Calculated properties

In the lab, undoped Al0.25Ga0.25In0.5P (alloy, F-43m) shows a band gap of 2.25 eV (disordered alloy, at direct-indirect crossover composition). According to DFT-LDA, the neutral aluminum self-interstitial in In2GaAlP4 (space group Pc) (32-atom supercell) has a calculated largest gap near EF of 0.554 eV and a calculated HOMO-LUMO energy gap ΔEHL of 0.000 eV.